Formula; Space group; Functional; Remark; Result
BaNi2Ga2; I4/mmm, No. 139; PBEsol; -; bulk modulus 66 GPa
WMoSiGe3; Amm2; PBEsol; without LO-TO splitting; highest zone-center phonon 343 cm-1